When an In atom (bonded to 6 O; 3.91 Å from the defect) at an O vacancy with one H 2.5 Å away (charge -1; as H on metal; the missing O was bonded to 2 In and 1 Ga; the metals nearest to the vacant site are In at 1.4 Å, Ga at 1.6 Å, In at 2.2 Å, In at 3.2 Å and In at 3.5 Å) in amorphous mixed oxide of indium, gallium and zinc in the atomic proportions 10:1:1 is calculated with r²SCAN (remark: not checked against measurements; a learned potential made the glass; metals trap two of the electrons, and in HSE06 such forms are almost never as stable as charge +1; without the cell's charged background, about 0.2 eV higher per unit of positive charge; with the core hole its sign may differ), the initial-state In 1s core-level binding energy shift relative to the In average in the defect-free film is 0.29 eV and the initial-state In 1s core-level binding energy shift relative to the same atom in the defect-free structure is 0.13 eV.